Computed values

[r2SCAN+rVV10] scandium-doped wurtzite AlN (50% of cation sites), (0001) film, +1% epitaxial strain, one Al24Sc24N48 SQS supercell, single-domain state (remark: not checked against measurements): elastic stiffness constant C11 = 283 GPa, elastic stiffness constant C12 = 168 GPa, elastic stiffness constant C13 = 138 GPa, elastic stiffness constant C33 = 117 GPa, elastic stiffness constant C44 = 128 GPa
[ωB97M-V//r2SCAN+rVV10] SiMe4 adsorbed on hydroxylated monoclinic ZrO2(-111), with 4.5 bridging OH per nm², adsorbed as the whole molecule, 0.75 per square nanometre (remark: not checked against measurements): adsorption energy, negative when adsorption is favourable = -0.66 eV